Simulation summary

the reaction CCHCHCHCHC* + O* → CCHCHCCHC* + OH* on Ru(10-11) was studied in RPBE//rev-vdW-DF2, where its reaction barrier referenced to the separately adsorbed reactants equals 1.44 eV.